{"compound": "VCrRuGa", "space_group": "F-43m, cubic", "method": "PBEsol+SOC", "remark": "doubtful", "calculated VBM–CBM gap [eV]": 0.00}
{"compound": "Sc2NiGa", "system": "film, in (110) orientation,, around 9 Å in thickness, indices relative to the ordered structure's axes, outermost Ni exchanged for Cu", "method": "r2SCAN", "calculated VBM–CBM gap [eV]": 0.00}
{"compound": "YCu4Al2", "space_group": "I4/mmm, tetragonal", "system": "(101) slab, 4.0-Å-thick slab", "method": "vdW-DF3-opt2", "calculated VBM–CBM gap [eV]": 0.00}
{"compound": "Ca3Cu4Ga4", "space_group": "I-43m", "system": "(100) surface, 11.2 Å film", "method": "HISS", "calculated VBM–CBM gap [eV]": 0.00}
{"compound": "ScBN2", "space_group": "C2/m, monoclinic", "system": "(001) slab, 4.9-Å-thick slab", "method": "rev-vdW-DF2", "calculated VBM–CBM gap [eV]": 0.00}
{"compound": "Hf2C", "space_group": "R-3m", "system": "(10-11) surface, 11.1 Å film", "method": "LDA", "calculated VBM–CBM gap [eV]": 0.00}
{"compound": "NiSnSb", "space_group": "R-3m, rhombohedral", "method": "PBEsol", "calculated VBM–CBM gap [eV]": 0.00}
{"compound": "BiSbTe3", "space_group": "R3m, rhombohedral", "method": "rev-vdW-DF2", "remark": "doubtful: the gap is so narrow that the bands may be crossed or inverted", "calculated VBM–CBM gap [eV]": 0.12}
{"compound": "Pb2SnS3", "space_group": "Pmmn, orthorhombic", "system": "(010) slab, 18.6-Å-thick slab", "method": "BLYP", "calculated VBM–CBM gap [eV]": 1.20}
{"compound": "NiAl2", "space_group": "I4/mmm, tetragonal", "system": "(100) slab, 6.0-Å-thick slab", "method": "HSE03", "calculated VBM–CBM gap [eV]": 0.00}
{"compound": "InAl3As2Sb2", "space_group": "Cm, monoclinic", "method": "HSE06", "calculated VBM–CBM gap [eV]": 1.23}
{"compound": "Ag2TeS2Se", "space_group": "Cmc21", "method": "HSE06", "calculated VBM–CBM gap [eV]": 2.14}